4-layer GaSe with stacking sequence AbbA-BccB-CbbC-AccA, site letters run upward through the stack, cations lowercase and anions uppercase
functional: rev-vdW-DF2 with spin-orbit coupling
remark: not checked against measurements
atom-averaged electrostatic potential of layer 2 minus that of layer 1 (counting from the bottom): -13.3 mV
atom-averaged electrostatic potential of layer 3 minus that of layer 2 (counting from the bottom): 0.0 mV
atom-averaged electrostatic potential of layer 4 minus that of layer 3 (counting from the bottom): 13.3 mV